Calculated properties

Crystal & Space group & System & Theory & Remark & Result & experiment \\
\hline
(001)-oriented rocksalt AlN surface & - & film thickness 10.1 Å & r2SCAN & - & electron affinity 1.11 eV & AlN (phase not stated): electron affinity = 1.9 eV (clean surface, approximate) \\
(100)-oriented FeYAsS surface & #129 & film thickness 4.4 Å & PBE & - & work function 5.02 eV & - \\
orthorhombic MgSiN2 & Pna21 & neutral Mg vacancy, 32-atom cell & r2SCAN & - & mean outward shift of the defect site's first shell of neighbours 0.171 Å; largest shift of a host atom 0.254 Å & - \\
IrNiSi$_2$ & #31 & - & PET-OMat-S (machine-learned potential) & - & volume 13.5 Å³ per atom & - \\
WSiC2 & P3m1 & neutral Si-on-C antisite (next to 4 Si), 32-atom cell, from the pure elements & r2SCAN & - & formation energy 3.51 eV & - \\
CoCu & #187 & - & PET-OMat-S (machine-learned potential) & - & volume 11.3 Å³ per atom & - \\
(110)-oriented zincblende GaN surface & - & film thickness 6.4 Å & PET-OMat-S (machine-learned potential) & - & surface energy 1.71 J/m² & - \\
(0001)-oriented ilmenite MgSnO$_3$ surface & - & film thickness 18.8 Å & SCAN & - & ionization potential 6.50 eV & - \\
InGa$_2$Al$_2$As$_5$ & #8 & neutral missing As atom (next to 1 Ga and 3 In), vs. pure elements, 30 atoms/cell & PBEsol+D3(BJ) & doubtful: it includes the strain energy of another functional's geometry & formation energy 1.77 eV & - \\
monoclinic PdTiMoS₆ & Cm & Se at the S position (Se_S) (site 1 of 6), 1-in-30 replacement & PBE+D3(BJ) & - & density of states within about 0.4 eV of the Fermi level 0.249 states/eV per atom & - \\
ordered Ga$_{0.5}$Al$_{0.5}$N & #156 & neutral missing Al atom, vs. pure elements, 36 atoms/cell & PBEsol & doubtful & formation energy 9.42 eV & - \\
HfZr$_2$N$_3$ & #164 & substitutional C impurity at the N site (site 4 of 4), site fraction 1/18 & r2SCAN & doubtful: it includes the strain energy of another functional's geometry & substitution energy 2.10 eV & - \\